Crystal	Space group	Case	Theory	Mean NN distance [angstrom]	Slab thickness between the outermost nuclei [angstrom]	Separation of the closest pair of atoms [angstrom]
(110)-oriented Y₄PtIn₃ surface	P4/mmm, #123	film 12.5 angstroms in thickness	r²SCAN	3.120	10.05	2.797